Calculated properties

DFT-HSE06 run on an O vacancy with 2 N in place of 2 O beside it near the interface of amorphous Al2O3 on amorphous InGa3Zn2O8, 0.7 Å into the amorphous Al2O3 from interface 1 (remark: one site in one model; a metastable level; the glass itself may hold the carrier; a lower electronic state wasn't relaxed; the defect moves or rebonds away from this site; an unsure charge correction; a broken-symmetry spin state; this method missed its lab check) finished: (+6/+5) charge transition level above the a-InGa3Zn2O8 VBM = 0.66 eV
DD-PBE0 on HSE06 geometries run on m-ZrO2, Os(Zr), charge +1, spin 3/2, about C1 symmetry, nucleus: O with 1 Os at 1.90 Å and 2 Zr at 2.12 to 2.23 Å, 1.9 Å from the atom with the most spin finished: isotropic ¹⁷O HFCC = -4.87 MHz, uniaxial hyperfine constant b of the oxygen-17 nucleus (A∥ = a + 2b) = 5.44 MHz, ¹⁷O NQCC = -4.16 MHz, spin-up minus spin-down electron count in the atom's Voronoi cell = 0.191 electrons
DFT-r2SCAN run on CuAl2 (I4/mcm), C16 structure, in shear on (011) along [11-1], other stresses relaxed finished: ε⊥ (normal to the slip plane) at shear strain γ = 14% = 3.1 %, ε⊥ (normal to the slip plane) at shear strain γ = 17.5% = 4.5 %, ε⊥ (normal to the slip plane) at shear strain γ = 21% = 5.9 %, ε⊥ (normal to the slip plane) at shear strain γ = 22.6% = 6.5 %, ε⊥ (normal to the slip plane) at shear strain γ = 24.5% = 7.1 %, ε⊥ (normal to the slip plane) at shear strain γ = 28% = 8.1 %
binary-encounter-Bethe (BEB) theory on G0W0 levels//ωB97X-D3(BJ) run on gaseous CoCl2(OH), name: dichloro(hydroxo)cobalt (remark: not checked against measurements) finished: electron-impact TICS at 100 eV = 11.4 Å², electron-impact TICS at 200 eV = 9.61 Å², electron-impact TICS at 500 eV = 6.01 Å², electron-impact TICS at 1000 eV = 3.75 Å²
RPBE//r2SCAN+rVV10 run on bulk MnCl2 (R-3m), etch reaction MnCl2(s) + 2 H2O(g) → Mn(OH)2(g) + 2 HCl(g) (remark: only r2SCAN+rVV10 has a lab check's verdict) finished: total reaction energy per atom removed = 2.56 eV
harmonic transition-state theory on RPBE//rev-vdW-DF2 run on the reaction Cu(CH3)* + H* → Cu* + CH4* on Al/Cu-terminated η2-CuAl(001) (axes b < c < a) finished: log₁₀(k_−1/s⁻¹), reverse step, per site with θ = 1 for each reacting adsorbate, T = 300 °C = 2.1
DD-r2SCAN run on β-Ga2O3, Be(Ga)–Ca(Ga) complex, ground-state configuration in each charge state (remark: not checked against measurements) finished: algebraically smallest eigenvalue of Pij, the elastic dipole tensor, in the 0 charge state (positive if the crystal expands) = 1.3 eV, intermediate eigenvalue of the elastic dipole tensor in charge state 0 (positive for lattice expansion) = 11.5 eV, largest principal value of the elastic dipole tensor in charge state 0 (positive for lattice expansion) = 11.8 eV
transition-state theory on r2SCAN+rVV10 run on Mn/Ag(100), single adatom at a close-packed step (remark: this method missed its lab check on barriers; the prefactor is assumed, and may be tenfold off) finished: step-down rate per path via exchange with a step-edge atom at 25 °C = 1.7e+06 s⁻¹, step-down rate per path via exchange with a step-edge atom at 100 °C = 3.2e+07 s⁻¹, step-down rate per path via exchange with a step-edge atom at 250 °C = 8.9e+08 s⁻¹, step-down rate per path via exchange with a step-edge atom at 400 °C = 5.6e+09 s⁻¹
DFT-r2SCAN run on cubic Y2O3 (Ia-3), Zn on Y's site, on the Y site with 6 O neighbours at a mean 2.28 Å, net spin 1 μB at charge 0 and 0 μB at charge -1 (remark: the same atoms are lower as another defect; the host also self-traps holes; such energies were too low in their lab check) finished: vertical hole photoionization energy of the defect in charge state 0 = 1.34 eV
DFT-r2SCAN run on m-HfO2, C(O)–W(Hf) complex, charge 0, on the O site with 3 Hf at 2.04 to 2.14 Å, atom: C with 1 W at 1.77 Å and 2 Hf at 2.20 to 2.26 Å, part of the defect finished: ground-state q_Bader(C) = -1.20 e
ωB97X-D3(BJ) run on gaseous Cr(C6H6)⁺, sextet, cation of: (benzene)chromium finished: zero-point vibrational energy (ZPVE) = 2.799 eV
r2SCAN on HSE06 geometries run on α-Al2O3 (R-3c, #167), Hg(Al), charge +2, spin 1/2, about C1 symmetry, nucleus: Al with 6 O at 1.84 to 1.99 Å, 1.87 Å from the atom with the most spin (remark: the isotropic part lacks core polarization) finished: ²⁷Al isotropic hyperfine coupling constant = -9.37 MHz, ²⁷Al anisotropic hyperfine constant b (A∥ = a + 2b) = 0.83 MHz
HISS run on N vacancy with 2 F atoms added near the interface between Si3N4 and the polar faces of GaN, 1.4 Å from the Si3N4/Ga-face GaN(0001) interface (interface 1), on the GaN side (remark: one site in one model; the defect moves or rebonds away from this site; not checked against measurements) finished: total energy gain from adding 2 free F atoms, charge state +1 throughout = 9.00 eV, total energy gain from adding 2 free F atoms, charge state 0 throughout = 8.68 eV, Eb(2 F), free-atom reference, positive if bound, EF at EV(GaN) = 7.27 eV, dissociation energy into 2 free F atoms, Fermi level at midgap of GaN = 9.00 eV
PBEsol on HSE06 geometries run on ZrSiO4 (I41/amd, #141), P(Si)–P(Si) complex, charge +1, spin 1/2, about Cs symmetry, nucleus: O with 1 P at 1.52 Å and 2 Zr at 2.27 to 2.34 Å, 2.27 Å from the atom with the most spin (remark: this charge is never the stable one) finished: isotropic ¹⁷O HFCC = 6.09 MHz, uniaxial hyperfine constant b of the oxygen-17 nucleus (A∥ = a + 2b) = -0.36 MHz, ¹⁷O NQCC = -4.92 MHz, spin-up minus spin-down electron count in the atom's Voronoi cell = 0.027 electrons
ωB97M-V/C-PCM//B3LYP-D4 run on aqueous cleavage of the Si-C bond of Si(OH)2F-CH2SiH3 (a cluster model of SiC or SiCO) by water (helped by NH3), 3 additional explicit water molecules, 1 M etchant, associative mechanism (remark: this method missed its lab check; the change with temperature is unreliable) finished: base-10 logarithm of the per-bond Eyring rate in s⁻¹ at 80 °C and an etchant concentration of 1 mol L⁻¹ = -8.0
G0W0@ωB97X-D3(BJ)//ωB97X-D3(BJ) run on gaseous CF3OCH3, name: methyl trifluoromethyl ether (remark: not checked against measurements) finished: binding energy of occupied level 15 counted down from the HOMO, degenerate levels counted once = 41.5 eV
DFT-HSE06 run on β-Si3N4 (P63/m, #176), Ge(Si)–H(i) complex, N↑ − N↓ equivalent to 1 μB at q = -2 and 0 μB at q = -3, higher-lying local minimum at q = -3 (remark: it has rearranged away from the named sites; one charge is never the lowest (negative U); the pair isn't bound at some charges; such values missed their lab check) finished: Franck–Condon energy EFC in final charge state -2, from the ground-state geometry of initial charge state -3 = 1.12 eV, Huang–Rhys factor on the q = -2 potential energy surface, starting from the q = -3 structure = 25, effective harmonic phonon energy of the q = -2 potential energy curve in the -2/-3 configuration coordinate diagram = 39 meV, Franck–Condon energy EFC in final charge state -3, from the ground-state geometry of initial charge state -2 = 0.97 eV, Huang–Rhys factor on the q = -3 potential energy surface, starting from the q = -2 structure = 19, effective harmonic phonon energy of the q = -3 potential energy curve in the -2/-3 configuration coordinate diagram = 45 meV
PBEsol on HSE06 geometries run on HfZrO4 (Pc, #7), La(Hf)–Ta(Hf) complex, polar orthorhombic phase, Hf and Zr in alternate (001) planes, charge -1, spin 1/2, about C1 symmetry, nucleus: O with 1 Ta at 1.97 Å, 1 Zr at 2.08 Å and 1 La at 2.40 Å, 1.97 Å from the atom with the most spin finished: isotropic ¹⁷O HFCC = 3.83 MHz, uniaxial hyperfine constant b of the oxygen-17 nucleus (A∥ = a + 2b) = -3.62 MHz, ¹⁷O NQCC = 1.97 MHz, spin-up minus spin-down electron count in the atom's Voronoi cell = 0.045 electrons
LAK ΔSCF on r2SCAN geometries run on amorphous In-Ga-Zn oxide (In:Ga:Zn = 2:1:3), O atom (of a hydroxyl; neighbours Ga at 1.91 Å (which has 4 O), Zn at 2.23 Å (5 O), In at 2.30 Å (6 O); H at 1.012 Å; 1.01 Å from the defect) at interstitial H (charge +1; as a hydroxyl; nearest metals Ga at 2.2 Å, Zn at 2.4 Å, Zn at 2.6 Å, Ga at 2.9 Å and In at 2.9 Å) (remark: a learned potential made the glass; without the cell's charged background, about 0.2 eV higher per unit of positive charge) finished: O 1s core-level shift (CLS) from the mean O binding energy in the pristine film = 1.84 eV
ωB97X-D3(BJ) run on activated complex in the gas-phase protolytic reaction between Ta(CH3)3Cl2 and CH3SH that yields Ta(CH3S)(CH3)2Cl2 and CH4, on the singlet surface finished: d(H–C) of the forming bond = 1.50 Å, MBO of the forming H–C bond = 0.28
ωB97M-V/C-PCM//B3LYP-D4 with no outer waters and a literature proton hydration energy run on H⁺ release from aqueous [Fe(C2H4NO2)(H2O)4]⁺ to form dissolved [Fe(C2H4NO2)(OH)(H2O)3], ligand, in any protonation state: glycinate (remark: the same calculation in ωB97M-V/SMD missed its lab check) finished: pKa value at 25 °C = 9.0
rev-vdW-DF2 run on HCOOH adsorbed on the (211) face of rhodium after preadsorption of 1.7 C5H4CH3 groups per nm², cell cross-section 1.78 nm^2 (remark: the layer has a lower arrangement that the search missed) finished: nearest-neighbour O_ads–Rh_surf distance = 2.15 Å, maximum O–C bond distance in the adsorbate = 1.31 Å, internal C-H bond length of the adsorbate = 1.10 Å, internal O-H bond length of the adsorbate = 1.03 Å
PBEsol (partly with r2SCAN force constants) + T-matrix and Boltzmann transport run on zinc-blende GeSi (F-43m, #216), Co(Si), ordered host, 1×10²⁰ defects per cm³ in charge state 0, spin 2S = 1 (remark: the same calculation in r2SCAN missed its lab check; leaves out scattering by the defect's spin or reorientation; rough, as its electronic state depends on the k-points; the real, disordered material conducts heat much less well) finished: ⟨τph-def⁻¹⟩ at 0.5 THz (IFC perturbation only) = 0.22 ns⁻¹, ⟨τph-def⁻¹⟩ at 1 THz (IFC perturbation only) = 5.9 ns⁻¹, ⟨τph-def⁻¹⟩ at 1.5 THz (IFC perturbation only) = 140 ns⁻¹, ⟨τph-def⁻¹⟩ at 2 THz (IFC perturbation only) = 110 ns⁻¹, ⟨τph-def⁻¹⟩ at 3 THz (IFC perturbation only) = 84 ns⁻¹, ⟨τph-def⁻¹⟩ at 4 THz (IFC perturbation only) = 85 ns⁻¹
HSE06 on r2SCAN geometries run on amorphous In-Zn mixed oxide with a molar In-to-Zn ratio of 2:1, O atom (bonded to 2 In and 2 Zn; 3.97 Å from the defect) at interstitial H (charge +1; as a hydroxyl; nearest metals Zn at 2.5 Å, In at 2.6 Å, In at 2.6 Å, Zn at 2.7 Å and In at 2.8 Å) (remark: such values missed their lab check; a learned potential made the glass) finished: ¹⁷O quadrupolar coupling constant C_Q = -2.46 MHz